r2SCAN+rVV10//rev-vdW-DF2 gives the reaction Si(CH3)2* → SiCH3* + CH3* on Al/Cu-terminated η2-CuAl(001) (axes b < c < a) (remark: not checked against measurements) a reaction energy (each species adsorbed separately) of -0.39 eV.